Calculated properties

PBEsol gives a neutral vacancy on the Ir sublattice (V_{Ir}) (site 2 of 2) in a sheet of BiIr2NbS8 (36-atom cell) a net spin moment of the cell of 0.997 μB and a largest spin moment on one atom of 0.090 μB.